PBEsol run on NbTi3O8 (space group Cmmm) finished: density of states within about 0.4 eV of the Fermi energy = 0.483 states/eV per atom
HSE06 run on α-cristobalite SiO2 finished: calculated bandgap energy = 7.31 eV; vs expt.: SiO2 (phase not stated): band gap 9.0 eV (indirect)